First-principles data

With rev-vdW-DF2, we obtain for a MoS₂ monolayer on a polar single-layer α-In₂Se₃ substrate (√7×√7 on 2×2 cells, rotated by 19°, the polar layer strained to fit, the polar layer's dipole away from MoS2, which lies on its sixfold side) (remark: not checked against measurements) a vacuum-aligned VBM of MoS₂ (vacuum taken below the polar layer) of -5.156 eV, an E_CBM(MoS₂) − E_CBM(polar layer) of 1.349 eV and a MoS₂ CBM referenced to the vacuum level on the polar-layer side of -3.405 eV.